First-principles data

When Bi2AsS in R-3m is calculated with r2SCAN+rVV10, the ε1 at 633 nm is -28 and the imaginary relative permittivity (2nk) at 633 nm is 54.

We ran r2SCAN on YCr2C2 in Fddd and found that its ε1 at 633 nm is 3.0 and its imaginary relative permittivity (2nk) at 633 nm is 16.

We ran r2SCAN on Ni4Cu9Al11 in Cmmm and found that its ε1 at 633 nm is -5.9 and its imaginary relative permittivity (2nk) at 633 nm is 35.

We ran r2SCAN on Ca2Mg3Si4 in C2/m and found that its ε1 at 633 nm is 12 and its imaginary relative permittivity (2nk) at 633 nm is 16.

We ran r2SCAN on AgAl in P21/m and found that its ε1 at 633 nm is -6.6 and its imaginary relative permittivity (2nk) at 633 nm is 30.

When Zr4Zn3 in I4/mmm is calculated with r2SCAN, the ε1 at 633 nm is 1.1 and the imaginary relative permittivity (2nk) at 633 nm is 24.

We ran r2SCAN on MnCu7 in Fm-3m and found that its ε1 at 633 nm is -9.4 and its imaginary relative permittivity (2nk) at 633 nm is 15.

We ran r2SCAN+rVV10 on EuMn2O8 in P-3m1 and found that its ε1 at 633 nm is 7.8 and its imaginary relative permittivity (2nk) at 633 nm is 0.66.

When FePd2Pt5 in I4/mmm is calculated with r2SCAN, the ε1 at 633 nm is -19 and the imaginary relative permittivity (2nk) at 633 nm is 28.

When Sc4AsP2Se in P2/m is calculated with r2SCAN, the ε1 at 633 nm is 8.6 and the imaginary relative permittivity (2nk) at 633 nm is 8.7.

When Ca2PtSi2 in P4/mbm is calculated with r2SCAN, the ε1 at 633 nm is 7.4 and the imaginary relative permittivity (2nk) at 633 nm is 12.

We ran r2SCAN on ZrV4Mo5 in P4/mmm and found that its ε1 at 633 nm is -4.4 and its imaginary relative permittivity (2nk) at 633 nm is 28.

We ran r2SCAN on YPt2B2C (yttrium platinum borocarbide) in I4/mmm and found that its ε1 at 633 nm is 4.7 and its imaginary relative permittivity (2nk) at 633 nm is 10.

We ran r2SCAN+rVV10 on BaNiBiAs in P4/nmm and found that its ε1 at 633 nm is -4.6 and its imaginary relative permittivity (2nk) at 633 nm is 6.3.

When HfAu4Zn5 in P4/mmm is calculated with r2SCAN, the ε1 at 633 nm is -12 and the imaginary relative permittivity (2nk) at 633 nm is 14.

We ran r2SCAN on Cu2RhSeS2 in C2/m and found that its ε1 at 633 nm is 4.3 and its imaginary relative permittivity (2nk) at 633 nm is 12.